Simulation summary

Crystal	Space group	Case	Functional	Remark	Result
SnSiGe2	P3m1	-	PBEsol	doubtful	density of states N(E) averaged over approximately E_F ± 0.4 eV 0.193 states/eV per atom
BiAlO3	Pcca	-	LDA	doubtful: it includes the strain energy of another functional's geometry	ΔE_f -2.45 eV/atom
Ca4Ti4O11	Pm	-	PBEsol	-	density of states N(E) averaged over approximately E_F ± 0.4 eV 0.312 states/eV per atom; spin polarisation in the vicinity of the Fermi level -1.57 %; largest single-site spin moment (m_max) 0.040 Bohr magnetons
YIr2P2	P4/nmm	-	r²SCAN	-	a-axis length 4.109 Å; lattice constant c 9.503 Å; ρ_calc 11.08 g/cm3; average distance from each atom to its closest neighbor 2.503 Å; minimum interatomic distance 2.325 Å
Ba2PtSi(11-20) slab	R3m	6.5 Å thick	PBEsol	-	density of states N(E) averaged over approximately E_F ± 0.2 eV 1.126 states/eV per atom
Ti5AlPb2	I4/mcm	(101) surface, 11.6 Å film	HSE06	-	theoretical band-gap energy 0.00 eV
Ta2Mo3	R-3m	V_Ta× center, 35-atom simulation cell, Ta-rich chemical potentials	PBEsol	-	E_form 4.58 eV
MnFe2Ni2(0001) slab	R-3m	4.0 Å thick	HISS	doubtful: it includes the strain energy of another functional's geometry	surface energy σ 1.43 J/m2
In3GaP3Sb(010) slab	Amm2	8.4 Å thick	HISS	-	theoretical smallest direct gap 1.164 eV
SmRh2Ge2(100) slab	I4/mmm	4.1 Å thick	PBEsol	-	magnetization M 1.15 μB per atom
MgAg2AsS4	I-4	-	r2SCAN+SOC	-	density of states N(E) averaged over approximately E_F ± 0.4 eV 0.308 states/eV per atom
CsRbAgP	Ama2	-	PET-OMat-S+D3(BJ) (machine-learned potential)	-	θ_D from elastic constants 148.2 K